{"compound": "Au₃Cs₅Pt", "space_group": "#41", "method": "r2SCAN", "magnetic moment [Bohr magnetons per atom]": 0.0}
{"compound": "FeN₂Y", "space_group": "#122", "method": "r2SCAN", "calculated energy gap [eV]": 1.6}
{"compound": "AuBrMo₂S₄", "space_group": "#25", "method": "r2SCAN, of the electrons alone, at long wavelengths", "index of refraction": 3.028, "linear birefringence": 1.197}
{"compound": "CaFeSi", "space_group": "P4/nmm", "method": "PBE", "formation enthalpy [eV per atom]": -0.4}
{"compound": "FeH₂Mn", "space_group": "#123", "method": "r2SCAN", "magnetic moment [Bohr magnetons per atom]": 1.4}
{"compound": "Co₂H₇Y₂", "space_group": "#12", "method": "r2SCAN", "largest local moment [μ_B]": 1.14, "magnetisation μ0M [T]": 0.00, "abs(P(EF)) [%]": 0.0, "magnetic energy difference ΔE = E_other − EFM (lowest-energy other order) [meV per magnetic atom]": -23.9}
{"compound": "Pt₅SiSn", "space_group": "#123", "method": "r2SCAN", "crystal density [g/cm^3]": 16.72, "E_hull (compound itself excluded from the hull) [meV atom⁻¹]": -20, "cohesive energy per atom [eV per atom]": 5.76, "density of states at the Fermi level [per eV per atom]": 0.14}
{"compound": "HgPd₂Te₃", "space_group": "#164", "method": "r2SCAN+rVV10", "bulk modulus K [GPa]": 55}
{"compound": "C₂Cl₄Li₃Lu₃", "space_group": "#164", "method": "r2SCAN", "shear modulus G [GPa]": 43.3, "E [GPa]": 105}
{"compound": "K2CoCrS4", "space_group": "C2", "method": "r2SCAN", "crystal density [g/cm^3]": 2.68, "E_hull (compound itself excluded from the hull) [meV atom⁻¹]": 39, "cohesive energy per atom [eV per atom]": 3.73}
{"compound": "CuRu2O6", "space_group": "P42/mnm", "method": "r2SCAN", "magnetic moment [Bohr magnetons per atom]": 0.0}
{"compound": "CSU₃", "space_group": "#63", "method": "r2SCAN", "first-step iron uptake by weight of starting material [%]": 62.6}
{"compound": "PdSiS3", "space_group": "C2/m", "method": "HSE06", "calculated energy gap [eV]": 2.3}
{"compound": "BiI3", "space_group": "P42/m", "method": "PBE", "magnetic moment [Bohr magnetons per atom]": 0.0}
{"compound": "MnO₆PoSr₂", "space_group": "#14", "method": "r2SCAN+U", "cell volume per atom [Å3/atom]": 13}
{"compound": "Ca₂H₄Ru", "space_group": "#136", "method": "r2SCANh", "cell volume per atom [Å3/atom]": 13}